DFT results

r²SCAN+D3(BJ) run on Mg2SeI2 (P-3m1, no. 164), constrained to the Mg2SeBr2 lattice finished: mean NN distance = 2.715 Å, mean distance d_avg of the 3 nearest atoms from the I site = 2.786 Å
LAK run on wurtzite MgTe, uniaxially strained by -2% along [11-20] finished: strain-induced change in total energy = 1.830 meV/atom, applied uniaxial stress (σ > 0 for tension) = -0.849 GPa
HSE06 run on IrB4 (R-3m, no. 166) finished: theoretical E_gap = 0.00 eV
r²SCAN+D3(BJ) run on chalcopyrite CuAlSe2 (I-42d, no. 122) finished: lowest zone-center optical phonon frequency (negative if imaginary) = 63.37 cm⁻¹, average lattice thermal conductivity at 300 K = 6.465 W m⁻¹ K⁻¹, κ_lat ⊥ c at 300 K = 6.293 W m⁻¹ K⁻¹, κph ∥ c at 300 K = 6.811 W m⁻¹ K⁻¹, orientation-averaged phonon thermal conductivity at 300 K for isotopically pure material = 6.533 W m⁻¹ K⁻¹
HSE06 run on In3GaAlSb5 (R3m), +4.5% shear strain between [0001] and [1-100] finished: theoretical E_gap = 0.27 eV
PET-MAD-S 1.6 (machine-learned potential) run on Ir7Sn (Fm-3m, no. 225) finished: B0 = 280 GPa
RS-DDH run on CuAuAl2O4 (P-6m2), 1 + 1 superlattice finished: theoretical E_gap = 2.19 eV
MS-PBEl run on PbFe2S4 (I4/m, no. 87) (remark: doubtful) finished: CBM effective mass = 0.89 m_0